Computed values

We ran rev-vdW-DF2 on C adatom on the Ru(0001) surface with an initial CO areal density of 5.9 nm⁻² (periodic surface cell of 1.02 square nanometres) and found that its closest C(ads)–Ru(surf) contact is 1.90 Å.